LDA predicts that NbMoS$_4$ [Cm] has an E$_{form}$ of -1.16 eV atom⁻¹. PBEsol gives Mg2Cd3STe4 [R3m] an E$_{form}$ of -0.62 eV atom⁻¹. r2SCAN+rVV10 predicts that In4Ga3BSb8 [P3m1] (remark: doubtful: it includes the strain energy of another functional's geometry) has an E$_{form}$ of -0.03 eV atom⁻¹. r²SCAN gives stannic oxide [P6$_2$22] an E$_{form}$ of -1.39 eV atom⁻¹. Experimentally, SnO2 (rutile, P42/mnm) has a formation enthalpy of -138.8 kcal/mol.